Crystal & System & Functional & Remark & Result \\
\hline
GeH$_{4}$ adsorbed on a bare NiAl(110) slab & coverage 1.08 per nm², intact & r2SCAN+rVV10 & at best metastable, as a reacted form is lower in r2SCAN+rVV10 & shortest adsorbate-surface H(ads)···Al(surf) contact (non-bonded) 3.05 Å; largest Ge-H bond length change upon adsorption 0.006 Å \\
H$_{2}$ on fluorinated α-Al$_{2}$O$_{3}$(0001) with 15.3 bridging F/nm² & coverage 0.73 per nm², intact & r2SCAN+rVV10 & - & shortest adsorbate-surface H(ads)···Al(surf) contact (non-bonded) 3.49 Å; maximum change in H–H bond length upon adsorption 0.001 Å \\